DFT results

Compound	Symmetry	Functional	ΔE_f [eV atom⁻¹]
Bi2MgO4	P42/mbc	r²SCAN	-1.76
Hf2Ni3Cu2	C2/m	r²SCAN	-0.31
Nb2WSeS5	Cm	r2SCAN+rVV10	-1.06
Cs3RbK2Cl6 (cesium rubidium potassium chloride)	C2/m	r2SCAN+rVV10	-2.28
Ti-Rh-Pd compound Ti2Rh9Pd	P4/mmm	r²SCAN	-0.43
SrInI3 (strontium indium iodide)	Cmcm	r2SCAN+rVV10	-1.35
ScZrFeCu	F-43m	r²SCAN	-0.07
Zn2(TeO3)Br2	Pccn	r2SCAN+rVV10	-1.26
BaAl2(CO3)2(OH)4·3H2O	P-1	r2SCAN+rVV10	-1.80
Pr-Rh-In compound PrRhIn	P-62m	r²SCAN	-0.77
Na3Y2PaSe6	C2/m	r2SCAN+rVV10	-1.81
Y3Mg3IrCuAu	P-6	r²SCAN	-0.57
Ba3GaPu2O9 (barium gallium plutonium oxide)	P-3m1	r²SCAN	-3.03
RbMgSnTe3 (rubidium magnesium tin telluride)	P2_1/m	r2SCAN+rVV10	-0.76
Ba8CuAg2	C2/m	r²SCAN	-0.03
Th8Al4H11 (thorium aluminum hydride)	P-42m	r²SCAN	-0.49
Sc-Au-Al compound ScAuAl2	Cmcm	r²SCAN	-0.62
Nb-Pd-Al compound NbPd6Al	P4/mmm	r²SCAN	-0.56
Sr2Pt3AuGe4 (strontium platinum gold germanide)	P-4m2	r²SCAN	-0.77
Ca2CuTeO6	P2_1/c	r²SCAN	-2.03
Ba-Mg-Au-Al compound Ba2MgAu3Al4	P-4m2	r²SCAN	-0.52
Sr2AgGaF8 (strontium silver gallium fluoride)	C2/m	r²SCAN	-3.25
Rh-Pd-Cu compound RhPd6Cu	P4/mmm	r²SCAN	0.00
PbBi2F8	C2/m	r²SCAN	-2.58
Ti2Co2Sn	Cmmm	r²SCAN	-0.27
Sr3Zn2Sb4 (strontium zinc antimonide)	C2/m	r2SCAN+rVV10	-0.86
Na2ScCrS4 (sodium scandium chromium sulfide)	P2/m	r²SCAN	-1.62
Sr-Mg-Ag compound SrMg9Ag3	C2/m	r²SCAN	-0.13
La-Ag-Bi compound La2AgBi	P4/mmm	r2SCAN+rVV10	-0.67
Sr2RhRuO8 (strontium rhodium ruthenium oxide)	P1	r²SCAN	-1.57
C9H8AgN5O3S2	P2_1	r2SCAN+rVV10	-0.03
Ti3Rh2Pt	Cmmm	r²SCAN	-0.85